DFT results

Formula, Space group, Case, Functional, Remark, Mean electron effective mass [electron masses], experiment
hexagonal Ga2TeSe, "P-6m2, No. 187", "5% unlike-species pairs, P-6m2 ordering", PBE+D3(BJ), -, 0.10, -
tetragonal PZT 50/50 (Pb2ZrTiO6), "I4/m, No. 87", biaxially strained by +1.5% in the (001) plane, DFT (PBE), doubtful: the result may have an error that comes from the set-up or the analysis, 0.79, -
tetragonal Rb2Cu2SeTe, "P4mm, No. 99", -, DFT (PBEsol), -, 0.10, -
tetragonal PbSnF2Br2, "P4mm, No. 99", at the lattice parameters of PbSnF2Cl2, GLLB-SC, -, 0.40, -
orthorhombic Sc2InN3, "Immm, No. 71", -, DFT-LDA, -, 0.40, -
LaScNb2O8, I-4, +1.5% uniaxial strain along [001], DFT (PBE), doubtful, 2.11, -
cubic rubidium cadmium fluoride, -, +2.25% shear deformation between [001] and [110], TPSS, -, 0.44, -
CsCl-type thallium bromide, -, -, PW91, -, 0.18, "electron mass 0.5 m_e (cubic, polaron)"